NaInS2 in R-3m by HSE → formation energy -1.00 eV per atom
Ba3Ta2O5N2 in Cmc21 by r2SCANh (remark: without LO-TO splitting) → highest zone-center phonon 952 cm⁻¹
CuCdAuSiTe4 in Pc by HSE06+D3 → magnetic moment 0.00 μB per atom
Cs2AuPO4 in C2/m by HSE06, on the structure from r2SCAN → electronic permittivity in HSE06 2.49
CdInGaSnP4 in I-4, start: r²SCAN by GW (G0W0 from r2SCAN) → calculated band gap 1.51 eV
Ag2MgSiTe4 in Pnma by r²SCAN → volume 32.5 Å³ per atom
benitoite-type BaSi4O9 by HSE → calculated least direct gap 6.40 eV, density 3.80 g/cm³, energy above competing phases 25 meV/atom
NaLiSb2 in P21/c by HSE → calculated least direct gap 0.90 eV